Computed values

| formula | symmetry | functional | compression modulus [GPa] |
|---|---|---|---|
| B4 Bi2 Na1 Ta11 | No. 47 | DFT (r2SCAN) | 128 |
| Cu1 Li1 O2 | No. 63 | r²SCAN+U | 95 |
| CsVO2Cl2 | Pnma | r²SCAN+rVV10 | 16 |
| Ba7 Ga3 | No. 186 | r²SCAN+rVV10 | 13 |